YAg3Te3 (R-3) by r²SCAN+rVV10 → formation energy -0.64 eV per atom
double perovskite barium magnesium tungstate (Fm-3m) by r²SCAN+rVV10 → density 7.28 g/cm³, energy above competing phases -63 meV/atom, cohesive energy 6.26 eV/atom
CuGaSnS4 (I-4) by HSE06 → computed band gap 2.09 eV
monoclinic Mg2CdSe3 (Cc), (101) facet by r²SCAN → surface energy 0.48 J/m²
C49 hafnium digermanide by r²SCAN → bulk modulus 121 GPa
orthorhombic Cs2Ag2ZrTe4 (C222) by HSE06 → computed least direct gap 2.32 eV, computed band gap with spin-orbit coupling 1.95 eV
rhombohedral LiMg3Zn (R3m) by r²SCAN → net magnetic moment 0.00 μB per atom
hexagonal LaZrTa3O11 (P6_322) by r²SCAN+rVV10 → net magnetic moment 0.00 μB per atom
hexagonal LuPtAs (P6_3/mmc) by r²SCAN → net magnetic moment 0.00 μB per atom
orthorhombic KHf2N3 (Cmcm), (001) facet by r²SCAN → surface energy 0.67 J/m²
PbS2 (P63mc) by vdW-DF-cx → volume 23.2 Å³ per atom
chalcopyrite silver gallium telluride by derived from HSE06, and from the study of doping limits (r²SCAN+rVV10, against HSE06's band edges) → span between the two doping limits 1.00 eV